Simulation summary

With r²SCAN+rVV10, we obtain for Mo₂HfO₈ (R3̄m, rhombohedral) a formation enthalpy of -2.50 eV per atom.

With linear response in r²SCAN, we obtain for MoNbN (I4₁md, tetragonal) (spin-orbit: if heavy) an electron-phonon interaction constant λ of 0.47.

With r²SCAN+D4, at 0 K, by one route, we obtain for Bi₂Ge₃Se₆ (Cm, monoclinic) a spontaneous polarization Ps of 42.6 μC cm⁻².

With r²SCAN+U, we obtain for Cu₂Ge₃O₈ (C2/m, monoclinic) a G of 79 GPa and a Young's modulus (Y) of 205 GPa.

With DFT (r2SCAN), we obtain for wurtzite-stannite CdCu₂SiSe₄ a formation enthalpy of -0.47 eV per atom.

Calculations on RuMg₂LiH₇ (P6₃/mmc, hexagonal) with r²SCAN+rVV10 yield a bulk modulus K of 59 GPa.

Calculations on Al₄Ga₃AgTl₂S₁₂ (P1, triclinic) with Boltzmann equation in r²SCAN yield a proportion of the phonon thermal conductivity due to interband tunnelling at 300 K in r2SCAN of 22 %, an anisotropy factor κ_lat(max)/κ_lat(min) at T = 300 K from the BTE with the r2SCAN meta-GGA of 2.96, a κ_lat along the lowest-conductivity axis (T = 300 K, BTE, r²SCAN) of 0.47 W/(m·K), a r2SCAN average phonon linewidth-to-frequency ratio at 300 K of 2.3 % and a lattice thermal conductivity (κxx + κyy + κzz)/3 at 300 K (r2SCAN, BTE) of 0.82 W/(m·K).

Calculations on In₄TeSe₂ (Pnnm, orthorhombic) with Boltzmann equation in r²SCAN+rVV10 yield a fraction of the phonon thermal conductivity carried by interband tunneling at 300 K (r2SCAN BTE) of 15.95 % and an average frequency-normalised phonon linewidth at 300 K (Boltzmann transport, r2SCAN) of 3.22 %.

Calculations on GaIn₃S₄ (Pm, monoclinic) with r²SCAN+rVV10 yield a density of 4.92 g/cm³, an energy relative to competing phases of 29 meV atom⁻¹ and a crystal binding energy relative to isolated atoms of 3.60 eV per atom.

Calculations on HfK₂Te₂Br (P3̄m1, trigonal) with r²SCAN+rVV10 yield a V/N of 31.4 Å³/atom.

With DFT (r2SCAN), we obtain for ZrBaTeO₆ (P312, trigonal) a V/N of 16.2 Å³/atom.

With RPA on RPBE's orbitals, for r²SCAN's lowest face, we obtain for Hf₂CN (P4/mmm, tetragonal) a RPA surface energy of 1.95 J m⁻².